Calculated properties

Fe1 H6 Sr2 [Fm-3m] was studied in r²SCAN (remark: doubtful: it includes the strain energy of another functional's geometry), where its formation energy equals -0.6 eV per atom.
Within PW91, Hf1 S8 Sn3 [R-3m] (remark: doubtful: it includes the strain energy of another functional's geometry) is found to have a formation energy of -0.6 eV per atom.
Se8 Si1 Sn3 [C2/m] was studied in PET-MAD-S 1.6 (machine-learned potential), where its formation energy equals -0.2 eV per atom.
Nb1 O10 Ta1 V2 [Pm] was studied in revPBE (remark: doubtful: it includes the strain energy of another functional's geometry), where its formation energy equals -2.4 eV per atom.
Within GGA-PBE, Al1 Ga5 N4 P2 [P3m1] is found to have a formation energy of -0.3 eV per atom.
Al1 Cu1 Ir1 [Fmmm] was studied in MACE-MPA-0 (machine-learned potential), where its formation energy equals -0.1 eV per atom.
TiNiSi4 [R-3m] was studied in LDA, where its formation energy equals -0.4 eV per atom.
MoSeTe [P-3m1] was studied in LDA (remark: doubtful: it includes the strain energy of another functional's geometry), where its formation energy equals -0.5 eV per atom.
Within GGA-PBE, Ge4 Si3 Zr1 [P3m1] is found to have a formation energy of 0.2 eV per atom.
Ga5As3Sb2 [C2] was studied in PBE+D3 (remark: doubtful: it includes the strain energy of another functional's geometry), where its formation energy equals -0.3 eV per atom.
Experimentally, AgSbS2 (phase not stated) has a formation enthalpy of -103 kJ/mol (298 K, EMF). Within vdW-DF, AgSbS2 (silver antimony sulfide) [R3m] is found to have a formation energy of -0.3 eV per atom.
Within GGA-PBE, Mn1 Os1 Sn1 [P63/mmc] (remark: doubtful: it includes the strain energy of another functional's geometry) is found to have a formation energy of 0.4 eV per atom.
ZnNi2O4 [Fd-3m] was studied in LDA (remark: doubtful: it includes the strain energy of another functional's geometry), where its formation energy equals -1.2 eV per atom.
Within MACE-MPA-0 (machine-learned potential), Hg3SeTe2 [Imm2] is found to have a formation energy of -0.2 eV per atom.
As1 Bi1 Ge2 Te5 [P3m1] (30% unlike-species pairs, P3m1 ordering) was studied in rev-vdW-DF2, where its formation energy equals -0.1 eV per atom.
Within GGA-PBE, Y2InN3 [C2/m] is found to have a formation energy of -1.0 eV per atom.